DFT results

crystal	symmetry	case	theory	remark	result
3C-silicon carbide	No. 216	F_{C}, minimum-energy configuration at every charge state	DD-r²SCAN	not checked against measurements	(3+/2+) CTL above the VBM 1.28 eV; pressure dependence of the (+3/+2) level above E_V, d(E_T − E_V)/dP 4 meV/GPa; rate of change with pressure of E_C − E_T for the (+3/+2) level -6 meV/GPa
tetragonal P42/nmc HfO2 with Sr substituting 3.12% of the cation sites and charge-compensating vacancies on 1.56% of the O sites	-	ε_xx = ε_yy = +2% referred to the polar phase's (111) plane, this phase's own lowest-energy orientation, one SQS realization, Hf31SrO63	r²SCAN+rVV10	this method missed its lab check; the tetragonal cell is distorted, and is tetragonal only on average	relative energy (polar Pca2_1 film = 0) 21.4 meV per formula unit
the reaction CHCHC* + O* → CCHC* + OH* on Rh(211)	-	-	harmonic transition-state theory on optB88-vdW//rev-vdW-DF2	the same calculation in rev-vdW-DF2 missed its lab check on barriers; a much lower path may exist	lg(k_f/s⁻¹) at 200 °C, site-normalised, unit coverages -3.2; lg(k_f/s⁻¹) at 300 °C, site-normalised, unit coverages -0.3; lg(k_f/s⁻¹) at 400 °C, site-normalised, unit coverages 1.7; log10 of the backward rate constant in site⁻¹ s⁻¹ at 300 °C and unit coverages 1.9
gaseous IrH2F⁺	-	doublet, cation of: fluorodihydridoiridium	PBE0-D3(BJ)//ωB97X-D3(BJ)	-	E_el(quartet) − E_el(doublet) 0.49 eV
amorphous indium gallium zinc oxide with an atomic ratio of In:Ga:Zn = 3:2:1	-	In atom (bonded to 6 O; 2.76 Å from the defect) at interstitial H (charge +1; as a hydroxyl; nearest metals Ga at 2.4 Å, Ga at 2.7 Å, In at 2.8 Å, Ga at 3.1 Å and Ga at 3.4 Å)	DFT (r2SCAN)	such values missed their lab check, which had only other elements; a learned potential made the glass; the sign means little, as η is near 1	¹¹⁵In NQCC (C_Q) 124 MHz; asymmetry parameter η of the electric field gradient tensor 0.99
2H-molybdenum disulfide	-	Pd_{Mo}	DD-RSH-CAM	this charge state isn't settled	nearest-neighbour Pd–S distance, charge state +1 2.31 Å; Pd displacement from the ideal lattice site, charge state +1 0.49 Å; nearest-neighbour Pd–S distance, charge state 0 2.31 Å; Pd displacement from the ideal lattice site, charge state 0 0.53 Å; nearest-neighbour Pd–S distance, charge state -1 2.30 Å; Pd displacement from the ideal lattice site, charge state -1 0.57 Å
aqueous-phase reaction of H2O with GeH2F-GeH3 (Ge cluster model) that breaks the Ge-Ge bond	-	associative mechanism, in pure water, 3 extra water molecules treated explicitly	ωB97M-V/C-PCM//B3LYP-D4	this method missed its lab check; in ωB97M-V/SMD it lies below a neighboring minimum, so is no barrier from that side	first transition-state Gibbs energy referenced to infinitely separated reactants (germanium–oxygen bond formation and 2 hydrogen transfers, 25 °C) 90.3 kJ/mol; Gibbs free energy change at 25 °C from the isolated reactants to the third transition state (transfer of hydrogen) 141.2 kJ/mol
the gas-phase dissociative ionization e⁻ + TaI4 → TaI3 + I⁺ + 2 e⁻	-	-	ωB97M-V//ωB97X-D3(BJ)	not checked against measurements; includes a large, rough spin-orbit shift; a ground state's spin is unsure	thermochemical onset at 0 K 13.29 eV
NH2 adlayer on the Al-terminated Al3Ti(110) surface	-	surface cell area 1.4 nm²	optB88-vdW//rev-vdW-DF2	not checked against measurements	E_f per adsorbate at 0.7 nm⁻² (average, referenced to NH3(g) and H2(g)) -1.12 eV; E_f per adsorbate at 2.9 nm⁻² (average, referenced to NH3(g) and H2(g)) -1.07 eV; E_f per adsorbate at 4.3 nm⁻² (average, referenced to NH3(g) and H2(g)) -0.97 eV; E_f per adsorbate at 5.7 nm⁻² (average, referenced to NH3(g) and H2(g)) -0.90 eV
amorphous InGaZnO4 generated with a cooling rate of 3 K/ps	-	O atom (bonded to 1 In, 1 Ga and 1 Zn at 1.84 to 2.10 Å), defect-free, melt-quenched sample 1	HSE06 on r²SCAN geometries	such values missed their lab check; a learned potential made the glass; the sign means little, as η is near 1	¹⁷O quadrupole coupling constant (C_Q) -4.10 MHz
Cu	Fm-3m	adsorbed atomic N on the (111) surface, unreconstructed, with the B step (close-packed, with a triangular microfacet), on the vicinal (332) surface with terraces 11.7 Å wide, one N per 7.6 Å of step, with N at the step, in an fcc hollow, bonded to 2 Cu of the step's edge and 1 Cu of the terrace	RPBE on rescaled PBEsol geometries	not checked against measurements	relative energy ΔE with respect to the most favorable terrace site -0.24 eV
a shorted capacitor of tetragonal (P4mm) KNbO3 (001) between Ir(001) electrodes	-	17 cation planes thick, ending in NbO2, fcc Ir strained to fit the film, abrupt single-domain model, planes counted from the interface that the polarization points away from	r²SCAN+rVV10	not checked against measurements	out-of-plane polar cation–anion displacement in cation layer 1 -0.01 Å; out-of-plane polar cation–anion displacement in cation layer 2 0.11 Å; out-of-plane polar cation–anion displacement in cation layer 3 0.10 Å; out-of-plane polar cation–anion displacement in cation layer 4 0.07 Å; out-of-plane polar cation–anion displacement in cation layer 5 0.11 Å; out-of-plane polar cation–anion displacement in cation layer 6 0.06 Å
amorphous Al2O3 with 7.2 OH per nm²	-	MoO2Cl2 adsorbed on a full inhibitor layer of HCOOH (bound by HCOOH + OH* → CHO2* + H2O; 4.5 per nm²), 1.11 nm² cell	ωB97M-V//r²SCAN+rVV10	not checked against measurements; one patch of a glass that a learned potential made; the slab has a lower form	adsorption energy for molecular (undissociated) adsorption, negative if favorable -1.09 eV
gas-phase reaction GeMeCl3 → GeCl3 + Me	-	-	PBE0-D3(BJ)	-	bond strength as the dissociation enthalpy at T = 298 K 319.6 kJ/mol; ΔS(298 K, 1 bar) for the reaction 163 J/(mol K)
beta-gallium oxide	-	W_{Ga}, charge +3, on the Ga site with 6 O at 1.94 to 2.07 Å, atom: O with 1 W at 1.94 Å and 3 Ga at 1.95 to 2.26 Å, 1.9 Å from the defect	r²SCAN ΔSCF	such values missed their lab check	ΔE_B(O 1s) relative to the same site in the perfect lattice 1.57 eV; O 1s core-level shift with respect to the site-averaged pristine bulk value 1.67 eV; initial-state O 1s binding-energy shift with respect to the corresponding site in the pristine crystal 1.83 eV; final-state term of the O 1s CLS (referenced to the equivalent site in the defect-free bulk) -0.26 eV
polar Pca2₁ ZrO2 containing Yb on 6.25% of cation sites together with compensating O-site vacancies on 1.56% of O sites	-	0 GPa, Zr30Yb2O63 quasirandom supercell, single configuration	DFT (LDA)	not checked against measurements	orientationally averaged ε_∞ 5.40
methyl-terminated amorphous SiO2 with residual OH (2.8 Si-CH3 and 1.4 OH per nm²), a model of SiOCH	-	reaction Ru(tmm)(CO)3 → Ru(tmm)(CO)2* + CO (Ru(tmm)(CO)3 = tricarbonyl(trimethylenemethane)ruthenium) at a full inhibitor layer of HCOOH (bound by HCOOH + OH* → CHO2* + H2O; 1.4 per nm²), cell footprint 1.45 nm², gas pressure set to 10 Pa	transition-state theory on optB88-vdW//r²SCAN+rVV10	not checked against measurements; an unconfirmed saddle; one patch of a glass that a learned potential made; the slab may have a lower form; with estimated vibrations	log10 of the net rate per site in s⁻¹ at 150 °C, ignoring competing reactions -13.4; log10 of the net rate per site in s⁻¹ at 250 °C, ignoring competing reactions -11.0; log10 of the net rate per site in s⁻¹ at 350 °C, ignoring competing reactions -9.3
bare monoclinic ZrO2(-111)	-	O atom (in C2H3O2; bonded to C, and to Zr of the surface; one of 2 alike) of reacted acetic acid (split into C2H3O2 (on Zr) and H (on O)), coverage 0.75 per nm²	r²SCAN+rVV10	other products may be lower	O-C bond distance 1.27 Å; O(adsorbate)-Zr(surface) bond distance 2.19 Å; height above the topmost non-hydrogen atom of the adsorbate-free surface 0.7 Å
NH2/OH/NH-terminated amorphous Si2N2O (1.7, 3.4 and 3.4 groups/nm², respectively)	-	GeH4 adsorbed, 1.18 nm² supercell	HSE06-D3(BJ)//r²SCAN+rVV10	not checked against measurements; one patch of a glass that a learned potential made; the slab has a lower form	adsorption energy for molecular (undissociated) adsorption, negative if favorable -0.35 eV
Al–Ti co-doped polar o-phase HfO2 (Pca2_1) with Al on 12.5% and Ti on 6.25% of cation sites, compensated by vacancies on 3.12% of O sites	-	0 GPa, Hf26Al4Ti2O62 quasirandom supercell, single configuration	DFT-PBEsol	not checked against measurements; the polar phase is strongly distorted	orientationally averaged ε_∞ 5.02
rearranged hydroxyl-terminated (OH) hexagonal La2O3(0001) slab in which Cl atoms replace 2.5 OH groups per nm²	-	reaction OH(surface) + 1/2 Cl2(g) → Cl(surface) + 1/2 O2(g) + 1/2 H2(g), 1.20 nm² surface cell	rev-vdW-DF2//r²SCAN+rVV10	not checked against measurements	mean energy change of the reaction on going from zero to this coverage 0.56 eV
OsO⁺ formation from gas-phase OsOF (e⁻ + OsOF → OsO⁺ + F + 2e⁻)	-	-	ωB97M-V//ωB97X-D3(BJ)	not checked against measurements; a ground state's spin is unsure	thermochemical onset at 0 K 14.47 eV
tetragonal P42/nmc ZrO2 with Ga substituting 6.25% of the cation sites and charge-compensating vacancies on 1.56% of the O sites	-	ε_xx = ε_yy = 0% referred to the polar phase's (001) plane, this phase's own lowest-energy orientation, one SQS realization, Zr30Ga2O63	r²SCAN+rVV10	-	average Born effective charge of Ga 3.32 e; average Born effective charge of Zr 5.37 e; average Born effective charge of O -2.66 e
gaseous Co(OMe)2	-	name: dimethoxocobalt	ωB97M-V//ωB97X-D3(BJ)	-	Co 3d AO contribution to the ionized MO (vertical ionization) 72 %; Co 4s AO contribution to the ionized MO (vertical ionization) 25 %; RMS radius of the vertically ionized orbital 1.1 Å
the gas-phase dissociative ionization e⁻ + ZnH(NH2) → ZnH⁺ + NH2 + 2 e⁻	-	-	B2GP-PLYP-D3(BJ)//ωB97X-D3(BJ)	not checked against measurements	thermochemical onset at 0 K 11.47 eV
dizirconium silicide	No. 140	Si lattice sites left vacant at random, concentration 19% on the silicon sublattice, 6.2 per 100 sites overall	DFT-PBEsol	-	rms displacement u_rms of atoms from their lattice sites 0.05 Å; largest principal strain against the perfect crystal at equal volume (in any cell, uncertain by up to 2 points) 1.6 %
the gas-phase dissociative electron attachment e⁻ + MoCl5(SMe2) → MoCl5⁻ + Me2S	-	-	ωB97M-V//ωB97X-D3(BJ)	not checked against measurements; far from the other functionals	thermochemical onset at 0 K -3.56 eV
beta-silicon nitride	No. 176	N_{Si}, charge 0, spin 1/2, about C1 symmetry, nucleus: Si with 4 N at 1.72 to 1.79 Å, 2.76 Å from the atom with the most spin	DD-PBE0 on HSE06 geometries	the isotropic part lacks core polarization	Fermi-contact hyperfine coupling a for silicon-29 -4.45 MHz; anisotropic part b of the silicon-29 hyperfine interaction (where A∥ = a + 2b) -1.51 MHz
amorphous indium gallium zinc oxide with an atomic ratio of In:Ga:Zn = 4:1:1	-	O atom (bonded to 2 In, 1 Ga and 1 Zn; 2.87 Å from the defect) at an O vacancy (charge 0; the missing O was bonded to 1 In and 2 Ga; nearest metals Ga at 1.4 Å, In at 1.9 Å, Ga at 2.0 Å, In at 3.5 Å and In at 3.6 Å)	HSE06 on r²SCAN geometries	such values missed their lab check; a learned potential made the glass; the sign means little, as η is near 1	¹⁷O quadrupole coupling constant (C_Q) 3.16 MHz
amorphous In-Ga mixed oxide with a molar In-to-Ga ratio of 2:1	-	In atom (bonded to 6 O at 2.10 to 2.56 Å), defect-free, melt-quenched sample 2	LAK on r²SCAN geometries	such values missed their lab check, which had only other elements; a learned potential made the glass	¹¹⁵In NQCC (C_Q) 103 MHz
first transition state in the aqueous cleavage of the Si-H bond of Si-H on the dimer of a nine-atom cage cut from Si(100) and capped with H (a cluster model of silicon) by HF2⁻	-	3 further explicit waters, etchant at 1 mol/L, associative path; at this point: Si-F forms	ωB97M-V/SMD//B3LYP-D4	-	Wiberg bond order between the central Si and the leaving H 0.94; q_IAO(central Si) 0.22 e; IAO atomic charge on the departing H atom -0.10 e; Wiberg index for the partially formed Si-F bond 0.13
interstitial H in amorphous In-Ga-Zn oxide (In:Ga:Zn = 2:2:1)	-	168-atom sample no. 7, Fermi level at the conduction band minimum, against ½H2	DFT (r2SCAN)	a learned potential made the glass; not checked against measurements; includes a lasting rearrangement of the glass	lowest formation energy over all sites for a hydroxyl next to two trapped electrons at charge -1 0.12 eV